DFT results

orthorhombic Cd₄Hg₂SeSTe₄ (C222, orthorhombic); CAM-B3LYP; calculated band gap: 3.15 eV
Ca2CoTeO6 (P21/c), spins ferromagnetic; B3LYP; calculated band gap: 3.75 eV
vanadium(V) oxide (I4/mmm); r²SCAN+rVV10; calculated band gap: 0.38 eV; vs experimental value: V2O5 (Pmmn): band gap 2.34 eV
B$_3$AlN$_2$As$_2$ (Pm); hybrid DFT (HSE06); calculated band gap: 0.65 eV
Mo2SSe3 (Cm); vdW-DF2; calculated band gap: 0.00 eV
MnNbO$_3$ (R$\bar{3}$c); hybrid DFT (HSE06); calculated band gap: 0.00 eV
WMo$_3$S$_6$Se$_2$ (Imm2), external pressure of 2 GPa; optB88-vdW; calculated band gap: 0.68 eV
CaTl$_2$MoWO$_8$ (R3m); hybrid DFT (HSE06); calculated band gap: 4.56 eV
cadmium selenide (P6$_3$/mmc); B1WC (remark: doubtful); calculated band gap: 1.10 eV; vs experimental value: CdSe (P63mc): band gap 1.7 eV (300 K)
AgAlPbSe$_4$ (I$\bar{4}$); hybrid DFT (HSE06); calculated band gap: 1.34 eV
RhCu$_3$ (I4/mmm); DFT (r2SCAN); calculated band gap: 0.00 eV
PtS$_2$O$_6$F$_2$ (P$\bar{3}$); rev-vdW-DF2; calculated band gap: 0.00 eV